Ag2GeMgS2Se2 in Fmm2, orthorhombic / HSE06 / energy of formation: -0.59 eV/atom